{"compound": "α-Ga₂O₃", "space_group": "No. 167", "system": "N_O defect, q = -1, defect density 1×10²⁰ cm⁻³, without phonon-carrier scattering, orientational average", "method": "HSE06 (partly with r²SCAN force constants) + T-matrix and Boltzmann transport", "remark": "the same calculation in r2SCAN missed its lab check on dopants that give free carriers; the defect's scattering is probably a little low", "reduction of the lattice thermal conductivity at 300 K [%]": 2.3, "added thermal resistivity at 300 K [m K/kW]": 1.6}
{"compound": "4H-SiC", "space_group": "No. 186", "system": "Li_C defect, 4H crystal with 1E20 cm-3 defects of charge +3, Li shifted off the k-type C site as in a vacancy-interstitial complex, carrier-phonon scattering omitted, orientation-averaged", "method": "PBEsol (partly with r²SCAN force constants) + T-matrix and Boltzmann transport", "remark": "the same calculation in r2SCAN missed its lab check on dopants that give free carriers; the defect's scattering is probably a little low; from a small supercell, whose images affect the defect strongly", "reduction of the lattice thermal conductivity at 300 K [%]": 64, "added thermal resistivity at 300 K [m K/kW]": 4.1}
{"compound": "α-Al₂O₃", "system": "Li_Al defect, q = -2, defect density 1×10²⁰ cm⁻³, without phonon-carrier scattering, orientational average", "method": "r²SCAN + T-matrix and Boltzmann transport", "remark": "this method missed its lab check on dopants that give free carriers; the defect's scattering is probably a little low", "reduction of the lattice thermal conductivity at 300 K [%]": 11, "added thermal resistivity at 300 K [m K/kW]": 3.1}
{"compound": "zinc-blende InP", "space_group": "F-43m", "system": "Na on In's site, charge -2, no free-carrier scattering, 1e20 defects/cm³", "method": "PBEsol (partly with r²SCAN force constants) + T-matrix and Boltzmann transport", "remark": "the same calculation in r2SCAN missed its lab check on dopants that give free carriers; the defect's scattering is probably a little low", "reduction of the lattice thermal conductivity at 300 K [%]": 70, "added thermal resistivity at 300 K [m K/kW]": 46}
{"compound": "diamond (C)", "system": "F_C defect, charge state +1, free-carrier scattering neglected, defect concentration 1 × 10²⁰ cm⁻³", "method": "HSE06 (partly with r²SCAN force constants) + T-matrix and Boltzmann transport", "remark": "the same calculation in r2SCAN missed its lab check on dopants that give free carriers; from a small supercell, whose images affect the defect strongly", "reduction of the lattice thermal conductivity at 300 K [%]": 74, "added thermal resistivity at 300 K [m K/kW]": 1.1}
{"compound": "diamond cubic Si", "space_group": "No. 227", "system": "Y_Si defect, off-centre Y configuration, q = -1, n_def = 1 × 10^20 cm^-3, phonon–electron scattering omitted", "method": "r²SCAN + T-matrix and Boltzmann transport", "remark": "this method missed its lab check on dopants that give free carriers; rough, as an atom is too loosely held to be harmonic", "reduction of the lattice thermal conductivity at 300 K [%]": 77, "added thermal resistivity at 300 K [m K/kW]": 20}
{"compound": "zinc-blende GaP", "space_group": "F-43m", "system": "O on P's site, charge +1, no free-carrier scattering, 1e20 defects/cm³", "method": "PBEsol (partly with r²SCAN force constants) + T-matrix and Boltzmann transport", "remark": "the same calculation in r2SCAN missed its lab check on dopants that give free carriers; the defect's scattering is probably a little low; rough, as an atom is too loosely held to be harmonic", "reduction of the lattice thermal conductivity at 300 K [%]": 69, "added thermal resistivity at 300 K [m K/kW]": 23}
{"compound": "MgO", "space_group": "Fm-3m", "system": "Ga on Mg's site, charge +1, no free-carrier scattering, 1e20 defects/cm³", "method": "r²SCAN + T-matrix and Boltzmann transport", "remark": "this method missed its lab check on dopants that give free carriers; the defect's scattering is probably a little low", "reduction of the lattice thermal conductivity at 300 K [%]": 18, "added thermal resistivity at 300 K [m K/kW]": 4.0}
{"compound": "zinc-blende GeSi", "space_group": "No. 216", "system": "V_Si, ordered cell, defect charge +2, defect density 1e20 cm⁻³, scattering by free carriers not included", "method": "r²SCAN + T-matrix and Boltzmann transport", "remark": "this method missed its lab check on dopants that give free carriers; the change in the bonds probably reaches beyond the atoms calculated; the real, disordered material conducts heat much less well; a lower structure may have been missed; this charge state may not be the stable one; rough, as an atom is too loosely held to be harmonic; sensitive to a small gap between the defect's levels", "reduction of the lattice thermal conductivity at 300 K [%]": 82, "added thermal resistivity at 300 K [m K/kW]": 35}
{"compound": "cubic BAs", "system": "Ti_B defect, charge 0, spin moment 1 μ_B, Ti off-site after relaxation, vacancy–interstitial-like geometry, n_def = 1×10^20 cm^-3", "method": "r²SCAN + T-matrix and Boltzmann transport", "remark": "this method missed its lab check; leaves out scattering by the defect's spin or reorientation; rough, as its electronic state depends on the k-points", "reduction of the lattice thermal conductivity at 300 K [%]": 94, "added thermal resistivity at 300 K [m K/kW]": 12}
{"compound": "zinc-blende BP", "space_group": "F-43m", "system": "As on B's site, charge +1, 1 unpaired electron, no free-carrier scattering, 1e20 defects/cm³", "method": "PBEsol (partly with r²SCAN force constants) + T-matrix and Boltzmann transport", "remark": "the same calculation in r2SCAN missed its lab check on dopants that give free carriers; leaves out scattering by the defect's spin or reorientation; from a small supercell, whose images affect the defect strongly", "reduction of the lattice thermal conductivity at 300 K [%]": 69, "added thermal resistivity at 300 K [m K/kW]": 4.5}
{"compound": "cubic AlP", "system": "Sb_P defect, charge q = 0, n_def = 1×10²⁰ cm⁻³", "method": "r²SCAN + T-matrix and Boltzmann transport", "remark": "this method missed its lab check", "reduction of the lattice thermal conductivity at 300 K [%]": 57, "added thermal resistivity at 300 K [m K/kW]": 13}
{"compound": "wurtzite GaN", "system": "Ba_Ga defect, q = -1, defect density 1×10²⁰ cm⁻³, without phonon-carrier scattering, orientational average", "method": "r²SCAN + T-matrix and Boltzmann transport", "remark": "this method missed its lab check on dopants that give free carriers; the defect's scattering is probably a little low", "reduction of the lattice thermal conductivity at 300 K [%]": 67, "added thermal resistivity at 300 K [m K/kW]": 8.3}
{"compound": "diamond-cubic Ge", "space_group": "No. 227", "system": "Asᵢ defect, charge state -1, free-carrier scattering neglected, defect concentration 1 × 10²⁰ cm⁻³", "method": "PBEsol (partly with r²SCAN force constants) + T-matrix and Boltzmann transport", "remark": "the same calculation in r2SCAN missed its lab check on dopants that give free carriers; from a small supercell, whose images affect the defect strongly; the host's gap nearly or wholly closes in this functional", "reduction of the lattice thermal conductivity at 300 K [%]": 52, "added thermal resistivity at 300 K [m K/kW]": 22}
{"compound": "wurtzite AlN", "space_group": "No. 186", "system": "C_Al defect, neutral, off-center C, 1 unpaired electron, defect concentration 1×10²⁰ cm⁻³, directionally averaged", "method": "PBEsol (partly with r²SCAN force constants) + T-matrix and Boltzmann transport", "remark": "the same calculation in r2SCAN missed its lab check; leaves out scattering by the defect's spin or reorientation", "reduction of the lattice thermal conductivity at 300 K [%]": 44, "added thermal resistivity at 300 K [m K/kW]": 2.5}
{"compound": "tetragonal rutile SnO₂", "system": "B_Sn defect, charge state -1, off-site B (interstitial–vacancy-like), free-carrier scattering neglected, defect concentration 1×10²⁰ cm⁻³, directionally averaged", "method": "HSE06 (partly with r²SCAN force constants) + T-matrix and Boltzmann transport", "remark": "the same calculation in r2SCAN missed its lab check on dopants that give free carriers; the defect's scattering is probably a little low", "reduction of the lattice thermal conductivity at 300 K [%]": 42, "added thermal resistivity at 300 K [m K/kW]": 15}
{"compound": "BN", "space_group": "F-43m", "system": "interstitial As, charge -1, no free-carrier scattering, 1e20 defects/cm³", "method": "r²SCAN + T-matrix and Boltzmann transport", "remark": "this method missed its lab check on dopants that give free carriers; the defect's scattering is probably a little low", "reduction of the lattice thermal conductivity at 300 K [%]": 68, "added thermal resistivity at 300 K [m K/kW]": 2.7}
{"compound": "wurtzite ZnO", "space_group": "No. 186", "system": "As_O defect, q = -1, defect density 1×10²⁰ cm⁻³, without phonon-carrier scattering, orientational average", "method": "PBEsol (partly with r²SCAN force constants) + T-matrix and Boltzmann transport", "remark": "the same calculation in r2SCAN missed its lab check on dopants that give free carriers; the defect's scattering is probably a little low", "reduction of the lattice thermal conductivity at 300 K [%]": 43, "added thermal resistivity at 300 K [m K/kW]": 16}
{"compound": "zinc-blende GaAs", "system": "Bi_As defect, charge q = 0, n_def = 1×10²⁰ cm⁻³", "method": "r²SCAN + T-matrix and Boltzmann transport", "remark": "this method missed its lab check", "reduction of the lattice thermal conductivity at 300 K [%]": 44, "added thermal resistivity at 300 K [m K/kW]": 18}
{"compound": "zinc-blende InAs", "space_group": "F-43m", "system": "Li on In's site, charge -2, no free-carrier scattering, 1e20 defects/cm³", "method": "PBEsol (partly with r²SCAN force constants) + T-matrix and Boltzmann transport", "remark": "the same calculation in r2SCAN missed its lab check on dopants that give free carriers; the defect's scattering is probably a little low; the change in the bonds probably reaches beyond the atoms calculated; the host's gap nearly or wholly closes in this functional", "reduction of the lattice thermal conductivity at 300 K [%]": 50, "added thermal resistivity at 300 K [m K/kW]": 49}
{"compound": "ZnInGaO4", "space_group": "R3m", "system": "vacancy on O's site, ordered model, (1 Zn + 3 In)-coordinated O site, charge +2, no free-carrier scattering, 1e20 defects/cm³, averaged over directions", "method": "r²SCAN + T-matrix and Boltzmann transport", "remark": "this method missed its lab check on dopants that give free carriers; the defect's scattering is probably a little low; the real, disordered material conducts heat much less well; probably a little high, from the phonon mesh; a lower structure may have been missed; this charge state may not be the stable one", "reduction of the lattice thermal conductivity at 300 K [%]": 19, "added thermal resistivity at 300 K [m K/kW]": 9.6}
{"compound": "monoclinic HfO₂", "system": "Feᵢ defect, isotropic average, defect density 1e20 cm-3, +3 charge state, 3 unpaired spins, electron-phonon scattering not included", "method": "PBEsol (partly with r²SCAN force constants) + T-matrix and Boltzmann transport", "remark": "the same calculation in r2SCAN missed its lab check on dopants that give free carriers; the defect's scattering is probably a little low; leaves out scattering by the defect's spin or reorientation; the host's anharmonic force constants fit less well than usual", "reduction of the lattice thermal conductivity at 300 K [%]": 22, "added thermal resistivity at 300 K [m K/kW]": 21}